compound & space group & case & method & work function [eV] \\
\hline
barium gold germanide (BaAuGe) & No. 187 & (11-20) face, slab thickness = 4.4 Å & r2SCAN+SOC & 3.27 \\
Sc-Zr-Al compound Sc$_2$ZrAl$_6$ & No. 191 & (10-10) face, slab thickness = 6.6 Å & SG4 & 4.18 \\